- H-transfer step from adsorbed AlHF2 to the W(110) surface, AlHF2* → AlF2* + H*: rev-vdW-DF2 (remark: this method puts whole depositions too far uphill) reaction energy for separately adsorbed reactants and products -0.06 eV
- Cu(111) (clean surface), reaction MoCl5 → MoCl4* + Cl* at a full inhibitor layer of pyridine (bound by pyridine → C5H4N* + ½ H2; 4.7 per nm²), 1.48 nm² cell: optB88-vdW//r²SCAN+rVV10 (remark: not checked against measurements; a product has no bond to the surface, and might desorb; the inhibitors move aside, over an unknown barrier) ΔE, separated reactants → adsorbed products -1.49 eV
- reaction Si2* → 2 Si* on Ru/Si-terminated CsCl-type RuSi(110): r²SCAN+rVV10//rev-vdW-DF2 (remark: not checked against measurements) reaction energy for separately adsorbed reactants and products 0.46 eV
- loss of one H atom from adsorbed Ti(NH2)Cl3 to the N/Ti-terminated TiN(100) surface, leaving Ti(NH)Cl3* and H*: rev-vdW-DF2 (remark: this method puts whole depositions too far uphill) reaction energy for separately adsorbed reactants and products 0.87 eV
- HCHO* → CH2* + O* on Ir(111) precovered with 13.6 F/nm², 1.03 nm² cell: RPBE//rev-vdW-DF2 (remark: not checked against measurements) reaction energy for separately adsorbed reactants and products 1.63 eV
- CH3NC(CH3)NCH2* → CH3CNCH3* + CH2N* on Al/Sc-terminated Al3Sc(111): optB88-vdW//rev-vdW-DF2 (remark: not checked against measurements) reaction energy for separately adsorbed reactants and products -0.28 eV
- fluorine-functionalized amorphous Al2O3 at a coverage of 7.2 F/nm², reaction aniline → NHPh* + H* (by N-H scission), 1.11 nm² cell: r²SCAN+rVV10 (remark: not checked against measurements; one patch of a glass that a learned potential made; the slab has a lower form) ΔE, separated reactants → adsorbed products -0.40 eV
- the reaction SiI3CH3* → SiI2CH3* + I* on Si-terminated hexagonal MoSi2(10-11): rev-vdW-DF2 (remark: not checked against measurements; the surface itself rearranges) reaction energy for separately adsorbed reactants and products -1.30 eV
- the reaction NHN* → NH* + N* on Mo(111): optB88-vdW//rev-vdW-DF2 (remark: not checked against measurements) reaction energy for separately adsorbed reactants and products -1.96 eV
- loss of one I atom from adsorbed SiF2I2 to the Co/Si-terminated CoSi(100) surface, leaving SiF2I* and I*: RPBE//rev-vdW-DF2 (remark: not checked against measurements) reaction energy for separately adsorbed reactants and products -1.48 eV
- amorphous SiO2 with 4.1×10¹⁴ OH/cm², reaction [C4H10O2Si]H* + Hf(NMe2)4 → [C4H10O2Si]Hf(NMe2)3* + HNMe2 (Hf(NMe2)4 = tetrakis(dimethylamido)hafnium) at a full inhibitor layer of butyltrihydroxysilane (bound by Si(nBu)(OH)3 + H* → SiC4H11O2* + H2O; 2.8 per nm²), 1.45 nm² cell: HSE06-D3(BJ)//r²SCAN+rVV10 (remark: not checked against measurements; one patch of a glass that a learned potential made; the slab has a lower form) ΔE, separated reactants → adsorbed products -1.90 eV, reaction energy to the fully separated products, referenced to the separated reactants -1.33 eV
- decomposition of adsorbed CH2C to adsorbed CH2 and adsorbed atomic carbon on Si-terminated CoSi2(111): rev-vdW-DF2 (remark: not checked against measurements; the surface itself rearranges) reaction energy for separately adsorbed reactants and products 0.82 eV